Calculated properties

orthorhombic Cr2Ru5Rh5 (Pmmm, No. 47) (superlattice with 1/1 periodicity) was studied in r2SCAN, where its average distance from Ru to its 12 nearest neighbors equals 2.673 angstrom.